First-principles data

Q: What does r2SCAN+rVV10 give for the etch step (*Ge)GeF3 + H(g) → *Ge• + GeHF3(g) (H• breaking the last Ge-Ge back bond; once the site has reacted with 2 F2) on Ge(110) covered by 1 ML F (one per top Ge atom) (periodic surface cell, 1.36 nm² in area) (remark: not checked against measurements)?
A: The binding energy of the reactant on the surface before reaction (negative if bound) is -0.05 eV.

Task: estimate the rev-vdW-DF2//r2SCAN+rVV10 result for the etch step (*N)2SiF2 + HF(g) → (*N)SiF3 + *NH (HF breaking the Si-N back bond; once the site has reacted with 1 HF; the site also has a dative bond to *NH2) on β-Si3N4(0001) slab capped with 6.0 OH/nm² and 6.0 NH/nm² (simulation box with 1.50 nm² in-plane area) (remark: not checked against measurements; the surface is metastable, as it has a lower form).
Answer: initial-state adsorption energy Ead (negative for binding) -0.68 eV and reaction energy ΔEr (product relative to isolated reactants) -0.84 eV

Q: What does HSE06-D3(BJ)//r2SCAN+rVV10 with a ωB97M-V cluster correction give for the etch step (*O)2SiF2 + H2O(g) → (*O)SiF2(OH) + *OH (H2O breaking the Si-O back bond; once the site has reacted with 1 HF) on amorphous SiO2 with 1.4 free OH per nm² (at the Si that starts bonded to F at 1.58, F at 1.58, O at 1.59 and O at 1.61 Å, whose 1.61 Å bond breaks, 1.45 nm² cell) (remark: not checked against measurements; one patch of a glass that a learned potential made; one site of one small amorphous model; the surface is metastable, as it has a lower form)?
A: The initial-state adsorption energy Ead (negative for binding) is -0.47 eV and the reaction energy ΔEr (product relative to isolated reactants) is -0.80 eV.

Task: estimate the RPBE//r2SCAN+rVV10 result for the etch step (*Si)2(*SiCl)SiCl + Cl(g) → (*Si)(*SiCl)SiCl2 + *Si• (Cl• breaking the Si-Si back bond; biaxially strained by -2%) on Si(100)-(2×1), with one Cl on each dimer atom (1.14 nm² cell) (remark: not checked against measurements; its electronic state is in doubt; the radical is already chemically bound; without the halogen atom's spin-orbit coupling).
Answer: binding energy of the reactant on the surface before reaction (negative if bound) -0.76 eV